DFT results

crystal & space group & system & functional & remark & ΔE vs. Cm order [meV per atom] \\
\hline
In$_2$GeSiO$_7$ & C2/m & C2/m chemical order, 100% hetero-pairs & r²SCAN & - & 0.560 \\
MgZnO$_2$ & Pmn2$_1$ & - & PBEsol+D3(BJ) & - & 3.634 \\
Zr$_8$C$_3$N$_5$ & C2/m & C2/m chemical order, 54% hetero-pairs & WC & doubtful: it includes the strain energy of another functional's geometry & -9.676 \\
InGaAlAs$_3$ & Pmn2$_1$ & - & PET-OMAD-S (machine-learned potential) & - & 5.815 \\
Ge$_2$BiSbTe$_5$ & P1 & P1 chemical order, 33% hetero-pairs & rVV10 & doubtful: it includes the strain energy of another functional's geometry & 0.747 \\
GaAlAs$_2$ & Pmc2$_1$ & - & PET-OMAD-S (machine-learned potential) & - & 0.650 \\
GaAl$_2$P$_3$ & Cmc2$_1$ & Cmc21 chemical order, 44% hetero-pairs & GFN1-xTB (tight binding) & - & 1.686 \\
TaNb3P4 & P1 & P1 order with 44% unlike pairs & MACE-MPA-0 (machine-learned potential) & - & 1.043 \\
Cd$_2$SSe & Pmn2$_1$ & - & r²SCAN & - & -0.778 \\
Ga$_3$P$_2$As & Cc & - & GFN1-xTB (tight binding) & - & -2.053 \\
TaNbC$_2$ & C2/m & ordered C2/m structure & revPBE & doubtful: it includes the strain energy of another functional's geometry & 0.613 \\
GeSiN$_2$O & P1 & P1 chemical order, 62% hetero-pairs & PBE & - & -4.964 \\
GST-225 & P1 & P1 chemical order, 44% hetero-pairs & PBE & - & -0.575 \\
WMoN$_2$ & Pmma & - & PET-MAD-S 1.6 (machine-learned potential) & doubtful: the cells may differ in a second way, such as a distortion that only some of them made, so their differences needn't come from the stated change & 39.29 \\
Sc$_2$GeSiO$_7$ & C2/m & C2/m chemical order, 0% hetero-pairs & SevenNet-0+D3(BJ) (machine-learned potential) & - & 3.464 \\
Zn2VAsO7 & C2/m & C2/m order with 0% unlike pairs & PBE+U & doubtful: it includes the strain energy of another functional's geometry & 12.25 \\